{"formula": "Mg2Sc2RhAg3", "sg": "I4/mmm", "xc": "OFR2", "remark": "doubtful: it includes the strain energy of another functional's geometry", "energy of mixing from Sc4RhAg3 and Mg4RhAg3 in the P4/mmm structure [meV/atom]": -15.89}